Computed values

alpha-aluminium oxide (R-3c), substitutional tantalum impurity at the aluminum site (TaAl), charge +1, spin 1/2, about C1 symmetry, nucleus: Al with 6 O at 1.84 to 1.99 Å, 3.54 Å from the atom with the most spin by HSE06 hybrid DFT (remark: the isotropic part lacks core polarization) -> isotropic component of the aluminum-27 hyperfine interaction 23.9 MHz, b(²⁷Al) = (A_∥ − A_iso)/2 1.65 MHz
wurtzite aluminium nitride (P6_3mc), substitutional ruthenium impurity at the aluminum site (RuAl), charge -1, spin 1, about C3v symmetry, nucleus: Al with 4 N at 1.85 to 1.92 Å, 2.92 Å from the atom with the most spin, mean of 3 alike by DD-PBE0 on HSE06 geometries (remark: the ground state is unsure; the isotropic part lacks core polarization) -> isotropic component of the aluminum-27 hyperfine interaction -0.94 MHz, b(²⁷Al) = (A_∥ − A_iso)/2 0.75 MHz